Crystal & Symmetry & Case & Method & Remark & Result \\
\hline
hexagonal Ti$_{5}$Ge$_{3}$ & P6$_{3}$/mcm, no. 193 & Ni$_{Ge}$, substituted fraction x = 1/12 & r²SCAN+rVV10 & - & density of states within about 0.4 eV of the Fermi energy 0.718 states/eV per atom \\
monoclinic HfZr$_{2}$S$_{2}$Te$_{2}$Se$_{2}$ & Cm, no. 8 & - & optB88-vdW & - & density of states within about 0.4 eV of the Fermi energy 0.216 states/eV per atom \\
rhombohedral La$_{6}$Ir$_{2}$PtNi & R3, no. 146 & neutral H$_{i}$, supercell size: 30 atoms & HSE06 & - & density of states within about 0.4 eV of the Fermi energy 0.592 states/eV per atom \\
triclinic Ca$_{3}$Ni$_{3}$Ga$_{8}$ & P$\bar{1}$, no. 2 & - & r²SCAN & - & density of states within about 0.4 eV of the Fermi energy 0.332 states/eV per atom \\
tetragonal TaZnAl$_{2}$ & P4/mmm, no. 123 & - & LDA & - & density of states within about 0.4 eV of the Fermi energy 0.446 states/eV per atom \\
tetragonal Hf$_{3}$Si & I4/mmm, no. 139 & - & PBEsol & - & density of states within about 0.4 eV of the Fermi energy 0.853 states/eV per atom \\
WPd9Zn2 & P4/mmm & Pt substituting for Pd (site 2 of 4), 1 in 36 & HSE06 & - & density of states within about 0.4 eV of the Fermi energy 0.410 states/eV per atom \\
tetragonal PuPt$_{2}$Si$_{2}$ & P4/nmm, no. 129 & Ga$_{Si}$ (4-fold site), 25% Ga-doped & r²SCAN & not the ground state & density of states within about 0.4 eV of the Fermi energy 0.905 states/eV per atom; spin polarization P close to the Fermi level 45.79 %; net spin magnetisation per cell 10.44 Bohr magnetons; max. atomic spin moment m$_{s}$ 5.034 Bohr magnetons \\
monoclinic TiBi$_{4}$ & C2/c, no. 15 & - & r²SCAN & - & density of states within about 0.4 eV of the Fermi energy 0.727 states/eV per atom \\
hexagonal Ta$_{3}$InB$_{2}$ & P6$_{3}$/mmc, no. 194 & - & AM05 & - & density of states within about 0.4 eV of the Fermi energy 0.293 states/eV per atom \\
orthorhombic Mg$_{3}$Ga & Cmcm, no. 63 & - & M06-SX & - & density of states within about 0.4 eV of the Fermi energy 0.239 states/eV per atom \\
monoclinic HfZr$_{2}$Cr$_{2}$N$_{5}$ & C2/m, no. 12 & - & r²SCAN-L & - & density of states within about 0.4 eV of the Fermi energy 0.353 states/eV per atom; spin polarization P close to the Fermi level 6.30 %; max. atomic spin moment m$_{s}$ 2.651 Bohr magnetons \\
monoclinic FeCoPd$_{4}$Ni$_{10}$ & C2/m, no. 12 & - & HSE06 & doubtful: the cells may be in different spin or electronic states, so their differences needn't come from the stated change & density of states within about 0.4 eV of the Fermi energy 0.344 states/eV per atom; spin polarization P close to the Fermi level -40.37 % \\
triclinic CoNi$_{3}$Pt$_{4}$ & P1, no. 1 & - & HSE06 & - & density of states within about 0.4 eV of the Fermi energy 0.285 states/eV per atom; spin polarization P close to the Fermi level -16.70 %; max. atomic spin moment m$_{s}$ 2.327 Bohr magnetons \\
hexagonal Fe$_{3}$C & P6$_{3}$22, no. 182 & - & r²SCAN & - & density of states within about 0.4 eV of the Fermi energy 0.641 states/eV per atom; spin polarization P close to the Fermi level -51.07 %; max. atomic spin moment m$_{s}$ 2.410 Bohr magnetons \\
Sr3Ir4Ga4 & I-42m & Ge substituting for Ga, 1 in 12 & r²SCAN & - & density of states within about 0.4 eV of the Fermi energy 0.515 states/eV per atom \\